First-principles data

Q: What does DFT-PBEsol give for Ti₅NbO₁₂ in C2/m (biaxial ε∥ = -0.8%, (001) plane) (remark: doubtful: the average over energy may be far from the value at the Fermi level itself, and can even change the other way)?
A: The average DOS within approximately ±0.4 eV of the Fermi level is 0.274 states/eV per atom.

Q: What does DFT-PBEsol give for HfZrN in Pm (+0.75% biaxial strain in the (001) plane)?
A: The average DOS within approximately ±0.4 eV of the Fermi level is 0.490 states/eV per atom, the E(ε) − E(0) is 1.520 meV atom⁻¹ and the half-trace of the in-plane stress tensor (compression negative) is 2.357 GPa.

Q: What does DFT-PBEsol give for MoTi₃Si₂C₆ in C2 (biaxial ε∥ = -2%, (001) plane)?
A: The average DOS within approximately ±0.4 eV of the Fermi level is 0.426 states/eV per atom, the E(ε) − E(0) is 5.621 meV atom⁻¹ and the half-trace of the in-plane stress tensor (compression negative) is -3.752 GPa.

Task: estimate the DFT-r2SCAN result for ReWO₆ in Pmma (+1% [100] uniaxial strain).
Answer: average DOS within approximately ±0.4 eV of the Fermi level 0.131 states/eV per atom

Task: estimate the DFT-PBEsol result for VNbTaN₃ in P6̄m2 (P6̄m2 ordered phase, 14% dissimilar pairs).
Answer: average DOS within approximately ±0.4 eV of the Fermi level 0.146 states/eV per atom

Task: estimate the DFT-PBE result for Sn2Cd4Se3Te3 in Cm (on the lattice of Sn2Ge4Se3Te3).
Answer: average DOS within approximately ±0.4 eV of the Fermi level 0.126 states/eV per atom

Task: estimate the SCAN result for V₄HfC₃ in P6₃/mmc.
Answer: average DOS within approximately ±0.4 eV of the Fermi level 0.675 states/eV per atom

Task: estimate the DFT-PBEsol result for CuAg₂O₃ in C2/c.
Answer: average DOS within approximately ±0.4 eV of the Fermi level 0.493 states/eV per atom

Task: estimate the AM05 result for Mn₄Cu₄PAs₃ in Amm2 (biaxial ε∥ = +2%, (001) plane) (remark: not the ground state).
Answer: average DOS within approximately ±0.4 eV of the Fermi level 0.656 states/eV per atom, spin polarization near the Fermi level -15.46 % and largest single-site spin moment (m_max) 3.269 μ_B

Task: estimate the DFT-r2SCAN result for Ni₂Co₂Zr₃Si₅ in Pmm2.
Answer: average DOS within approximately ±0.4 eV of the Fermi level 0.353 states/eV per atom

Task: estimate the GFN1-xTB (tight binding) result for Ti₂CaO₄ in Cmcm.
Answer: average DOS within approximately ±0.4 eV of the Fermi level 0.729 states/eV per atom

Task: estimate the DFT (LDA) result for TaW₃S₂Se₆ in P3m1.
Answer: average DOS within approximately ±0.4 eV of the Fermi level 0.202 states/eV per atom